DFT results

We ran r²SCAN on the palladium interstitial (Pd_i) in Al3N4Y [Cm, no. 8] (remark: with the framework broken) and found that its binding energy (BE) of one additional Pd atom is -1.77 eV.